DFT results

We ran HSE06 on r²SCAN geometries on an O atom (bonded to 2 In and 2 Zn; 2.81 Å from the defect) at an O vacancy holding one H (charge -1; as H on metal; the missing O was bonded to 5 Zn; nearest metals Zn at 1.8 Å, Zn at 1.9 Å, Zn at 2.1 Å, Zn at 2.2 Å and Zn at 2.3 Å) in amorphous In-Zn oxide (In:Zn = 1:2) (remark: such values missed their lab check; a learned potential made the glass; it may ionize in a larger cell; metals trap two of the electrons, and in HSE06 such forms are almost never as stable as charge +1) and found that its ¹⁷O quadrupole coupling constant (C_Q) is -1.42 MHz. When a single Ag adatom on Nb(110) is calculated with r²SCAN+rVV10 (remark: this method missed its lab check on barriers), the lowest hopping diffusion barrier is 0.240 eV. We ran r²SCAN on an O atom (bonded to 1 In and 2 Ga; 2.67 Å from the defect) at an O vacancy holding one H (charge +1; as H on metal; the missing O was bonded to 3 Ga; nearest metals Ga at 1.8 Å, Ga at 1.9 Å, Ga at 2.2 Å, Ga at 3.6 Å and Ga at 3.8 Å) in amorphous In-Ga mixed oxide with a molar In-to-Ga ratio of 1:5 (remark: such values missed their lab check; a learned potential made the glass) and found that its ¹⁷O quadrupole coupling constant (C_Q) is -5.65 MHz and its asymmetry parameter η of the electric field gradient tensor is 0.72. When Cu at the Σ11 (113)[1-10] symmetric tilt grain boundary in bcc Mo (substituting for Mo, 3.04 solute atoms per nm²) is calculated with PBEsol + Landauer transport (remark: the same calculation in r2SCAN missed its lab check on pure metals' clean boundaries; may not be converged), the segregation-induced change in GB specific resistance is 0.225 fΩ m², the specific resistance is 1.04 fΩ m², the average electron reflection coefficient is 56.7 % and the specific Landauer conductance (per unit area) is 0.5444 ×10¹⁵ S/m². When polar orthorhombic (Pca21) HfO2 with Al on 3.12% of the cation sites and H on 1.56% of the anion sites (stress-free, one quasi-random Hf31AlO63H cell, uniform polarization reversal through the tetragonal structure) is calculated with HSE06 on r²SCAN+rVV10 geometries (remark: not checked against measurements; the tetragonal structure is distorted), the barrier height for polarization switching is 69.8 meV per formula unit. We ran r²SCAN+rVV10 on the reaction NH3 → NH2* + H* (dissociative adsorption) on clean (111) surface of Pt (1.07 nm² slab cell) (remark: its electronic state is in doubt) and found that its ZPE contribution to the surface reaction barrier Ea, referenced to the adsorbed reactant is -0.22 eV, its ZPE correction to the transition state energy, referenced to the separated reactants is -0.09 eV, its ΔE_ZPE of adsorption, prior to reaction is 0.13 eV and its ZPE contribution to the overall reaction energy, from the separated reactants to the product is -0.07 eV. We ran rev-vdW-DF2 on an ordered monolayer of the sulfonic acid C18H38O3S (R-SO3H → RSO3* + H*, R = octadecyl, H* on a surface anion) on bare GaN(10-10) (3.04 molecules per nm², 1 per cell) (remark: this kind of calculation missed its lab check; such changes were mostly too negative) and found that its ΔΦ (vacuum level shift, no band bending) is -0.44 eV. When interstitial O in PtAl2 (Fm-3m) (most stable site, O taken from H2O with release of H2) is calculated with r²SCAN+rVV10 on rescaled r²SCAN geometries (remark: not checked against measurements; the lowest interstitial has a host atom off its site, which may take a high barrier to reach; in the undisturbed crystal it would dissolve less, bind to vacancies more strongly and perhaps move faster), the heat of solution without zero-point correction is 0.04 eV and the solution energy including r2SCAN zero-point energy is -0.20 eV. We ran r²SCAN+rVV10//rev-vdW-DF2 on RhCl(CO)2* dissociation to Rh(CO)2* + Cl* on the Si-terminated (011) surface of MnP-type RhSi, axes ordered b < a < c, with a precoverage of 12.6 Si per nm² (simulation cell of 1.58 nm² in the surface plane) (remark: the same calculation in rev-vdW-DF2 missed its lab check on clean surfaces' barriers; the saddle has no imaginary mode on a rigid slab; the search may have missed a lower arrangement of the layer; the saddle is mainly another motion than the bond's breaking) and found that its transition-state energy relative to the gas-phase reactant is -3.11 eV and its ΔEa,app (covered − clean), with gas-phase reference states is 0.51 eV. We ran DD-r²SCAN on Rh on Ga's site in zinc-blende GaAs (F-43m) (net spin 0 μB at charge +2 and 1 μB at charge +1) (remark: from an extrapolated curve; such barriers missed their lab check, and real ones can be far lower) and found that its classical barrier for electron capture at charge state +2 (configuration-coordinate diagram) is 2.17 eV. When a pair made of substitutional N on the O site and substitutional Hf on the Y site in C-type Y2O3 (charge +1, spin 1/2, on the Y site with 6 O at a mean 2.28 Å, about C1 symmetry, nucleus: N with 1 Hf at 2.14 Å and 3 Y at 2.40 to 2.50 Å, part of the defect and with the most spin) is calculated with DD-PBE0 on HSE06 geometries, the a_iso(¹⁴N) is 16.5 MHz, the ¹⁴N anisotropic hyperfine constant b (A∥ = a + 2b) is 36.2 MHz, the ¹⁴N quadrupole coupling constant e²qQ/h is 6.15 MHz and the net unpaired spin inside the atomic Voronoi polyhedron is 0.857 electrons. When a Ti atom (bonded to 4 Br, and to O and 2 Ru of the surface) of intact adsorbed TiBr4 on Ru(0001) with a quarter monolayer of atomic oxygen adsorbed at hcp hollows in a (2×2) arrangement (surface concentration Γ = 0.99 nm⁻²) is calculated with PBEsol ΔSCF on r²SCAN+rVV10 geometries (remark: its lab check passed, but had no case like this; partly dissociated, with a bond stretched by over 18%; its calibration, in a metal, may not carry over; at best metastable, as a reacted form is lower; a bond of the surface opens; less sure for a transition metal in a compound), the Ti 2p3/2 binding energy (referenced to the Fermi level, calibrated to one measured line) is 455.18 eV. We ran r²SCAN on c-Ge (Fd-3m) at a substitutional Zn doping level of 3.4×10²⁰ cm⁻³ (atomic fraction 0.781%) (non-SOC calculation, ordered array of neutral impurities, host at its undoped r2SCAN lattice constants, conduction band edge defined at L) (remark: not checked against measurements) and found that its distance of EF below the VB edge (undoped host, equal number of holes, jellium countercharge) is 0.327 eV. When the reaction CH3* → CH2* + H* (decomposition of an adsorbed fragment; the group's H moves to a surface Si atom that is bonded to its site, and its C atom bonds to a surface Si atom that is bonded to its site) at neighbouring atoms of two dimers in one row (Si-CH3 and Si-H) on otherwise bare Si(001)-2×1 (periodic cell with a 2.36 nm² cross section) is calculated with HSE06-D3(BJ)//r²SCAN+rVV10 (remark: not checked against measurements), the reaction energy (to the product, at the best site found) is 0.09 eV. We ran PBEsol on r²SCAN geometries on substitutional Na on the Ta site in hexagonal TaN (#189) (energetically preferred site among the inequivalent ones) (remark: not checked against measurements; may not be converged with the cell's size) and found that its Na impurity formation energy, referenced to bulk Na and bulk Ta is 2.25 eV. When substitutional Cr on the Zr site in baddeleyite (ZrO2) (charge +2, atom: O with 1 Cr at 1.74 Å and 3 Zr at 2.39 to 2.86 Å, 1.7 Å from the defect) is calculated with HSE06 ΔSCF on r²SCAN geometries (remark: such values missed their lab check; metastable, as the same atoms form a lower defect; the ground state's spin is unsure), the O 1s binding energy shift with respect to the corresponding site in the pristine bulk is 0.89 eV and the O 1s core-level shift with respect to the site-averaged pristine bulk value is 1.14 eV.